Computed values

Crystal, Space group, Method, Remark, Magnetic moment [μB/atom]
La2Ni5C3, P4/mbm, DFT-r2SCAN, -, 0.0
SnLa3S, #221, r²SCAN+rVV10, -, 0.0
Ir4LiKB4, #123, DFT-PBE, -, 0.0
strontium aluminum fluoride, #15, DFT-r2SCAN, -, 0.0
Pt2Ba2BCl2, #139, r²SCAN+rVV10, -, 0.0
AuThGe, #194, r²SCAN+rVV10, -, 0.0
SnNi2Co2Y4, #71, DFT-r2SCAN, -, 0.0
BiKF4, #141, DFT-r2SCAN, -, 0.0
lead iodide, #164, HSE06+D3, -, 0.0
CeMgNi4, F-43m, r²SCAN+rVV10, -, 0.0
ScY3O6, #148, DFT-r2SCAN, -, 0.0
ZnBa, #166, optB86b-vdW, -, 0.0
GaAg9Te2S4, #198, r²SCAN+rVV10, -, 0.0
MnBa2O3, #15, r²SCAN+U, -, 0.0
NaCuH2, I-42d, DFT-r2SCAN, -, 0.0
NbPbSe2, #187, r²SCAN+rVV10, -, 0.0
Th2HgN2, #139, DFT-r2SCAN, -, 0.0
PdFe2Sb2Te4, #14, r²SCAN+rVV10, -, 0.0
AgLiO2, #67, DFT-r2SCAN, -, 0.0
AuNbS2, P-6m2, DFT-PBE, -, 0.0
YPd2Ge2, I4/mmm, DFT-r2SCAN, -, 0.0
RuTmSi, #129, DFT-r2SCAN, 4f moments left out, 0.0
Ac3Ca, #221, DFT-PBE, -, 0.0
tantalum disulfide, #166, rev-vdW-DF2, -, 0.0
TiGeSi, #63, DFT-r2SCAN, -, 0.0
SnMgI4, #162, r²SCAN+rVV10, -, 0.0
Zn2PtPa, #225, DFT-r2SCAN, -, 0.0
δ-aluminum oxyhydroxide, #31, r²SCAN+rVV10, -, 0.0
Ca3Li4O5, #166, BEEF-vdW, -, 0.0
AlRe2Y2, #64, DFT-r2SCAN, -, 0.0
CuV2O6, P-1, r²SCAN+U, the magnetic order is undecided, 0.0
Tl3SeBr, #62, HSE06+D3, -, 0.0